Calculated properties

Within HSE06, ZnAl2GeN4 (I-42m, no. 121) is found to have a cell volume per atom of 10.8 Å³/atom.